monoclinic La6As2SbBi3 (space group C2/m, monoclinic), (010) biaxial strain, ε = +2% by r2SCAN -> mean density of states in a window of roughly ±0.4 eV centred on EF 0.141 states/eV per atom, energy relative to the unstrained structure 8.765 meV/atom, average in-plane stress (tensile positive) 2.029 GPa
TlGaSSe (space group P63mc) by BEEF-vdW -> V/N 28.9 Å^3/atom
rhombohedral Y3ScO6 (space group R3, rhombohedral), -0.8% axial strain in the [0001] direction by HSE06 -> calculated minimum direct band gap 6.236 eV, energy relative to the unstrained structure 0.427 meV/atom, uniaxial normal stress (compression negative) -1.246 GPa
Sn2PtSe6 (space group C2/m), -2% biaxial strain in the (001) plane by HSE06 -> calculated minimum direct band gap 1.559 eV
trigonal Sn3Cl2Br4 (space group P-3m1, trigonal) by TASK -> calculated bandgap energy 3.25 eV
monoclinic TaNb2Ni2Al7 (space group Cm, monoclinic), +2% equibiaxial strain in (100), other strain components zero by optB88-vdW -> mean density of states in a window of roughly ±0.4 eV centred on EF 0.642 states/eV per atom
GePbC2 (space group P3m1) by r2SCAN -> mean density of states in a window of roughly ±0.4 eV centred on EF 0.114 states/eV per atom
monoclinic C2H6Cd (space group P2_1/c, monoclinic) by r²SCAN+D3(BJ) -> volumetric mass density 2.627 g/cm³, mean nearest-neighbor separation 1.207 Å, a 6.983 Å, cell parameter along the b axis 7.438 Å, unit-cell edge length c 7.836 Å, β angle of the conventional unit cell 117.7 degrees